Calculated properties

AsFO (Cc) | r2SCAN+rVV10 | energy separation between the two highest valence bands 0.76 eV
C14H18Cl2N2Pt (P21/c) | r2SCAN+rVV10 | energy separation between the two highest valence bands 0.00 eV
BeHgS2 (I-42d) | r²SCAN | energy separation between the two highest valence bands 0.11 eV
AgCl8Cs3Hg2 (P-3m1) | r2SCAN+rVV10 | energy separation between the two highest valence bands 0.00 eV
AgLaTe2 (P21/c) | r2SCAN+rVV10 | energy separation between the two highest valence bands 0.06 eV
lanthanum zirconate (La2Zr2O7) (C2/m) | r²SCAN | energy separation between the two highest valence bands 0.07 eV
cesium 5-azidotetrazolate (CsCN7) (P212121) | r²SCAN | energy separation between the two highest valence bands 0.00 eV
LaScO3 (I4/mcm) | r²SCAN | energy separation between the two highest valence bands 0.01 eV